Formula; Symmetry; Method; Result
Au₂FeCoF₁₂; #2; r2SCAN+rVV10; "density ρ 5.907 g/cc; mean nearest-neighbour distance 1.891 angstrom; a 5.184 angstrom; b lattice parameter 5.604 angstrom; c-axis lattice parameter 7.357 angstrom; mean nearest-neighbour (NN) distance of cobalt for a coordination number of 2 1.757 angstrom"
SnC₃Si₁₂; #42; DFT (r2SCAN); "density ρ 3.092 g/cc; mean nearest-neighbour distance 2.138 angstrom; a 7.195 angstrom; b lattice parameter 7.243 angstrom; c-axis lattice parameter 20.27 angstrom; mean nearest-neighbour (NN) distance of carbon for a coordination number of 4 2.028 angstrom"
CsK₂I₂Br; #65; DFT (r2SCAN); "density ρ 3.149 g/cc; mean nearest-neighbour distance 3.451 angstrom; a 7.319 angstrom; b lattice parameter 21.45 angstrom; c-axis lattice parameter 7.318 angstrom; mean nearest-neighbour (NN) distance of bromine for a coordination number of 6 3.602 angstrom"
Li₄Si₂Se₃S₃; #1; DFT (PBEsol); "density ρ 2.770 g/cc; mean nearest-neighbour distance 2.262 angstrom; a 5.933 angstrom; b lattice parameter 6.944 angstrom; c-axis lattice parameter 6.956 angstrom; mean nearest-neighbour distance of S 2.153 angstrom"